DFT results

L12 ScAl3 (space group Pm-3m) | GGA-PBEsol | average volume per atom: 17 A^3/atom
Ti6PdPt (space group Pm-3), under biaxial strain of +0.75% in the (110) plane | r²SCAN | average volume per atom: 16 A^3/atom
ordered Cd0.25Zn0.75S (space group R3m), at p = 0.5 GPa | HSE | average volume per atom: 21 A^3/atom
InGeTe2 (space group R-3m), under biaxial strain of +3% in the (0001) plane | r²SCAN | N(E) within ~0.2 eV of E_F: 0.421 states/eV per atom | mean Fermi velocity ⟨v_F⟩: 7.572 10⁵ m/s | Drude ħω_p (rms average over x, y and z): 5.225 eV | free-carrier plasma energy in the ab plane: 5.056 eV | c-axis unscreened plasma energy: 5.548 eV | orientation-averaged ρλ product: 15.64 10⁻¹⁶ Ω m²